HgLiSBr [P3m1] by MN12-SX -> calculated bandgap energy 1.25 eV
Ta4VN5 [P-6m2] by DFT-LDA -> calculated bandgap energy 0.00 eV
PdSe2Br6 [P-1], pressure: 4 GPa by HSE06+D3 -> calculated bandgap energy 1.95 eV
TiW3S5Te3 [P3m1] by GAM -> calculated bandgap energy 0.00 eV
Sb4Se4BrCl3 [Cm] by r2SCAN+D3(BJ)-ATM -> calculated bandgap energy 1.12 eV
wurtzite BeO [P63mc] by HSE06 hybrid DFT -> calculated bandgap energy 9.57 eV [measured: band gap 10.5 eV (wurtzite, approximate value)]
AlB2N3 [Imm2], pressure: 8 GPa by MN15 -> calculated bandgap energy 6.09 eV
MgB2GeN4 [I-42m], -2.4% uniaxial strain along [100] by rev-vdW-DF2 -> calculated bandgap energy 2.88 eV
Ca2ZnAl6 [C2/m] by optPBE-vdW -> calculated bandgap energy 0.00 eV
Ni2VNb [Imma] by WC -> calculated bandgap energy 0.00 eV
Al2NP [Cm] by HSE06 hybrid DFT -> calculated bandgap energy 0.97 eV
CuAu-ordered InCuS2 [P-4m2], +3% equibiaxial strain in (100), other strain components zero by SCAN (remark: doubtful: the gap is so narrow that the bands may be crossed or inverted) -> calculated bandgap energy 0.03 eV [measured: unstrained InCuS2 (I-42d): band gap 1.53 eV (bulk)]